Formula	System	Functional	Reactant Ga-O distance to the leaving group [angstrom]	Summed Wiberg-Mayer bond order to the departing ligand	Relaxed stretching force constant of the bond being broken [N/m]	QTAIM charge of the leaving ligand in the reactant [e]	Vertical electronic dissociation energy (unrelaxed fragments) [kJ/mol]
gas-phase reaction GaBr3(thf) → GaBr3 + THF	thf: tetrahydrofuran	PBE0-D3(BJ)	2.016	0.37	107	0.09	138
gas-phase reaction GaCl3(OMe2) → GaCl3 + Me2O	-	PBE0-D3(BJ)	2.038	0.35	99	0.08	132
gas-phase reaction GaCl2(OSiMe3) → GaCl2 + OSiMe3	-	PBE0-D3(BJ)	1.738	0.88	431	-0.60	426